First-principles data

Q: What does DFT (PBEsol) give for AgCuIn in No. 139?
A: The electronic DOS in a window of about ±0.2 eV centered on the Fermi energy is 0.399 states/eV per atom.